Computed values

crystal & method & electron barrier height [eV] \\
\hline
α-silicon nitride-structured Si$_{3}$N$_{4}$(10−10)/Ag(111) interface & r2SCAN+rVV10 with HSE06 band edges & 4.03 \\